{"compound": "ScFeCoSi2", "space_group": "No. 119", "method": "DFT (r2SCAN)", "Bader volume averaged over Sc sites [Å³]": 10.8, "Bader volume averaged over Fe sites [Å³]": 13.7, "Bader volume averaged over Co sites [Å³]": 13.9, "Bader volume averaged over Si sites [Å³]": 14.6}
{"compound": "Zn2SnCl6", "space_group": "C2/c", "method": "r²SCAN+rVV10", "Bader volume averaged over Zn sites [Å³]": 12.6, "Bader volume averaged over Sn sites [Å³]": 23.1, "Bader volume averaged over Cl sites [Å³]": 31.5}
{"compound": "C8H12O2", "space_group": "No. 2", "method": "r²SCAN+rVV10", "Bader volume averaged over C sites [Å³]": 7.7, "Bader volume averaged over H sites [Å³]": 6.2, "Bader volume averaged over O sites [Å³]": 16.8}
{"compound": "Ti4Ta2In", "space_group": "No. 12", "method": "DFT (r2SCAN)", "Bader volume averaged over Ti sites [Å³]": 14.1, "Bader volume averaged over Ta sites [Å³]": 22.5, "Bader volume averaged over In sites [Å³]": 26.3}
{"compound": "Sc2Ni", "space_group": "No. 189", "method": "DFT (r2SCAN)", "Bader volume averaged over Sc sites [Å³]": 13.1, "Bader volume averaged over Ni sites [Å³]": 30.2}
{"compound": "Hf2ZnGe", "space_group": "No. 11", "method": "DFT (r2SCAN)", "Bader volume averaged over Hf sites [Å³]": 15.8, "Bader volume averaged over Zn sites [Å³]": 18.7, "Bader volume averaged over Ge sites [Å³]": 22.2}
{"compound": "K6O(AsO4)Cl", "space_group": "No. 216", "method": "DFT (r2SCAN)", "Bader volume averaged over K sites [Å³]": 22.9, "Bader volume averaged over As sites [Å³]": 8.3, "Bader volume averaged over O sites [Å³]": 20.3, "Bader volume averaged over Cl sites [Å³]": 50.4}
{"compound": "Mg2VNi9", "space_group": "No. 123", "method": "DFT (r2SCAN)", "Bader volume averaged over Mg sites [Å³]": 4.8, "Bader volume averaged over V sites [Å³]": 9.0, "Bader volume averaged over Ni sites [Å³]": 13.1}
{"compound": "Cs2KMn3Cl9", "space_group": "R3m", "method": "r²SCAN+U+rVV10", "Bader volume averaged over Cs sites [Å³]": 35.5, "Bader volume averaged over K sites [Å³]": 24.3, "Bader volume averaged over Mn sites [Å³]": 10.9, "Bader volume averaged over Cl sites [Å³]": 30.3}
{"compound": "NiPt", "space_group": "P2/m", "method": "DFT (r2SCAN)", "Bader volume averaged over Ni sites [Å³]": 10.2, "Bader volume averaged over Pt sites [Å³]": 16.2}
{"compound": "Ti2Ta5", "space_group": "No. 139", "method": "DFT (r2SCAN)", "Bader volume averaged over Ti sites [Å³]": 13.8, "Bader volume averaged over Ta sites [Å³]": 19.6}
{"compound": "α-UO2(OH)2", "method": "r²SCAN+rVV10", "Bader volume averaged over U sites [Å³]": 14.3, "Bader volume averaged over O sites [Å³]": 13.9, "Bader volume averaged over H sites [Å³]": 1.8}
{"compound": "Ag5AsSe4Cl2", "space_group": "No. 38", "method": "r²SCAN+rVV10", "Bader volume averaged over Ag sites [Å³]": 20.7, "Bader volume averaged over As sites [Å³]": 17.9, "Bader volume averaged over Se sites [Å³]": 27.4, "Bader volume averaged over Cl sites [Å³]": 25.4}
{"compound": "Sc4Ir3Ga", "space_group": "No. 123", "method": "DFT (r2SCAN)", "Bader volume averaged over Sc sites [Å³]": 9.9, "Bader volume averaged over Ir sites [Å³]": 25.6, "Bader volume averaged over Ga sites [Å³]": 19.9}
{"compound": "C6H4Br2S3", "space_group": "No. 14", "method": "r²SCAN+rVV10", "Bader volume averaged over C sites [Å³]": 9.8, "Bader volume averaged over H sites [Å³]": 6.1, "Bader volume averaged over S sites [Å³]": 24.5, "Bader volume averaged over Br sites [Å³]": 34.6}
{"compound": "Y3Ir8In", "space_group": "No. 160", "method": "DFT (r2SCAN)", "Bader volume averaged over Y sites [Å³]": 13.8, "Bader volume averaged over Ir sites [Å³]": 19.2, "Bader volume averaged over In sites [Å³]": 16.8}
{"compound": "FrSc5Te8", "space_group": "C2/m", "method": "r²SCAN+rVV10", "Bader volume averaged over Fr sites [Å³]": 42.7, "Bader volume averaged over Sc sites [Å³]": 11.8, "Bader volume averaged over Te sites [Å³]": 43.1}
{"compound": "LaY2NpO8", "space_group": "No. 10", "method": "DFT (r2SCAN)", "Bader volume averaged over La sites [Å³]": 17.1, "Bader volume averaged over Y sites [Å³]": 12.3, "Bader volume averaged over Np sites [Å³]": 13.1, "Bader volume averaged over O sites [Å³]": 13.0}
{"compound": "Sr8PtIn2", "space_group": "No. 12", "method": "DFT (r2SCAN)", "Bader volume averaged over Sr sites [Å³]": 27.3, "Bader volume averaged over Pt sites [Å³]": 64.2, "Bader volume averaged over In sites [Å³]": 71.0}
{"compound": "YAuO2", "space_group": "R-3m", "method": "DFT (r2SCAN)", "Bader volume averaged over Y sites [Å³]": 12.7, "Bader volume averaged over Au sites [Å³]": 25.8, "Bader volume averaged over O sites [Å³]": 13.7}
{"compound": "Sr2Ag3ZnGe4", "space_group": "No. 115", "method": "DFT (r2SCAN)", "Bader volume averaged over Sr sites [Å³]": 19.2, "Bader volume averaged over Ag sites [Å³]": 22.2, "Bader volume averaged over Zn sites [Å³]": 17.0, "Bader volume averaged over Ge sites [Å³]": 23.0}
{"compound": "AcUN3", "space_group": "Pm-3m", "method": "DFT (r2SCAN)", "Bader volume averaged over Ac sites [Å³]": 22.8, "Bader volume averaged over U sites [Å³]": 14.2, "Bader volume averaged over N sites [Å³]": 14.3}
{"compound": "SrZn2AsN", "space_group": "Cmcm", "method": "DFT (r2SCAN)", "Bader volume averaged over Sr sites [Å³]": 17.5, "Bader volume averaged over Zn sites [Å³]": 13.6, "Bader volume averaged over As sites [Å³]": 26.8, "Bader volume averaged over N sites [Å³]": 16.2}
{"compound": "Zr13Ti2", "space_group": "P-1", "method": "DFT (r2SCAN)", "Bader volume averaged over Zr sites [Å³]": 22.7, "Bader volume averaged over Ti sites [Å³]": 20.2}